Calculated properties

When an ordered monolayer of the carboxylic acid C8H8O2 (R-COOH → RCOO* + H*, R = benzyl, H* on a surface anion) on pristine α-Al<sub>2</sub>O<sub>3</sub>(0001) (packing density 5.11 molecules/nm², 2 per supercell) is calculated with rev-vdW-DF2 (remark: includes a rearrangement of the surface), the mean number of bonds to the surface is 2 per molecule and the mean bond length from the molecule's O to the surface's Al is 1.92 Å.